According to HSE06, CuEu (P63/mmc) has a net spin moment of 3.6 μB/atom.

According to SCAN, Sn2Co2Au (Pmma) has a net spin moment of 0.3 μB/atom.

According to MS1, Co3Ti5 (P4/mmm) has a net spin moment of 0.3 μB/atom.

At the TM level, CrGa2TeO8 (Cmmm) (biaxially strained by -1.2% in the (001) plane) shows a net spin moment of 0.2 μB/atom.

At the PBEsol level, Pb2ZnReO6 (I4/m) shows a net spin moment of 0.0 μB/atom.

According to PBEsol, Ni5Cu (P4/mmm) has a net spin moment of 0.4 μB/atom.

According to r2SCAN, Al3CoPtRu (P4mm) (biaxially strained by -1.5% in the (001) plane) has a net spin moment of 0.1 μB/atom.

According to r2SCAN+rVV10, PtMnP (P4/nmm) has a net spin moment of 1.3 μB/atom.

At the HSE06 level, YVOSe2 (C2/m) (spins ferromagnetic) shows a net spin moment of 0.4 μB/atom.

At the LDA level, Fe3CrSe4 (P-43m) (remark: doubtful) shows a net spin moment of 1.0 μB/atom.

According to r2SCAN, CrMo5N6 (C2/m) has a net spin moment of 0.3 μB/atom.

According to rev-vdW-DF2, MnP2Se2 (P-3m1) has a net spin moment of 0.4 μB/atom.